Calculated properties

Q: What does r²SCAN-D4//rev-vdW-DF2 give for solid Pd(C8H11O2)2 (C8H11O2 has SMILES CC(=O)C1=C([O-])CCCC1) (molecular solid, Pbca (No. 61), 4 formula units per unit cell) (remark: the same calculation in rev-vdW-DF2 missed its lab check on differences between like compounds)?
A: The enthalpy of sublimation at 298 K is 152.6 kJ/mol.

Q: What does r²SCAN-D4//rev-vdW-DF2 give for solid Pb(C9H10NS2)2 (C9H10NS2 has SMILES CN(Cc1ccccc1)C(=S)[S-]) (molecular solid, space group: P2/c, formula units per primitive cell: 2) (remark: the same calculation in rev-vdW-DF2 missed its lab check on differences between like compounds)?
A: The enthalpy of sublimation at 298 K is 191.7 kJ/mol.

Task: estimate the rev-vdW-DF2 result for solid Pt(C9H5F5NO)2 (C9H5F5NO has SMILES [O-]C(=Cc1ccccn1)C(F)(F)C(F)(F)F) (molecular crystal, space group P21/c, Z = 2 in the primitive cell, hypothetical structure based on the Pd analogue) (remark: this method missed its lab check on differences between like compounds; this functional's sublimation energies depend on the pseudopotentials).
Answer: enthalpy of sublimation at 298 K 152.2 kJ/mol